r²SCAN predicts that an In atom (bonded to 4 O; to 5 O without the defect; 2.33 Å from the defect) at an O vacancy (charge +2; the missing O was bonded to 2 In and 1 Ga; nearest metals In at 2.3 Å, In at 2.5 Å, Ga at 3.0 Å, In at 3.2 Å and Ga at 3.4 Å) in amorphous InGaZnO4 (remark: not checked against measurements; a learned potential made the glass; without the cell's charged background, about 0.2 eV higher per unit of positive charge; with the core hole its sign may differ) has an initial-state ΔBE(In 1s) vs. the In mean in the defect-free film of 0.76 eV and a change in the atom's initial-state In 1s binding energy on introducing the defect of 0.51 eV.